Calculated properties

| Formula | Case | Functional | Remark | Result |
|---|---|---|---|---|
| a-InGaZnO4 at a low density of 5.24 g/cm³ | O atom (neighbours Ga at 1.88 Å (which has 4 O), Zn at 1.95 Å (4 O), In at 2.13 Å (6 O), Zn at 2.16 Å (4 O)), undefected host, quenched structure no. 7, broadening width 1 eV, energies corrected to reproduce the experimental peak in ZnO | r²SCAN with half a core hole | not checked against measurements; a learned potential made the glass | maximum cross section σ_max of the sole O K-edge absorption peak 1.40 Mb |
| bare α-Al2O3(1-102) | C atom (in C5H7O2; bonded to H and 2 C) of reacted acetylacetone (enol) (split into C5H7O2 (on Al) and H (on O)), coverage 0.82 per nm² | HSE06 ΔSCF on r²SCAN+rVV10 geometries | other products may be lower | EB(C 1s) (adsorbate-free surface E_vac = 0, calibrated to one experimental line) 289.59 eV |
| short-circuited Ru(0001)/HfO2(111)/Ru(0001) capacitor with a polar Pca2_1 film | 6 cation planes thick, hcp Ru strained to fit the film, abrupt single-domain model, polarization counted from cubic fluorite, polarized from bottom to top, with one O vacancy just above cation plane 4 from the bottom (by its place in the cubic fluorite), on a site that is fourfold in the bulk, one per 45 Å², neutral cell, planes counted from the interface that the polarization points away from | r²SCAN+rVV10 | not checked against measurements | Fermi-level-referenced band shift from the defect at cation plane 1 -0.01 eV; Fermi-level-referenced band shift from the defect at cation plane 2 -0.05 eV; Fermi-level-referenced band shift from the defect at cation plane 3 -0.09 eV; Fermi-level-referenced band shift from the defect at cation plane 4 0.13 eV; Fermi-level-referenced band shift from the defect at cation plane 5 -0.05 eV; Fermi-level-referenced band shift from the defect at cation plane 6 -0.02 eV |
| Mo(110) with one threefold-site O atom per two top-layer Mo atoms (2×1 periodicity) | Cl atom (in Cl4W; bonded to W, and to 2 Mo of the surface) of reacted WCl5 (split into Cl4W (on Mo and O) and Cl (on Mo)), adsorption density 0.89 nm⁻² | PBEsol ΔSCF on r²SCAN+rVV10 geometries | its lab check passed, but had no case like this; other products may be lower | binding energy of the Cl 2p3/2 photoemission line (zero at the Fermi level, calibrated using one measured line) 199.16 eV |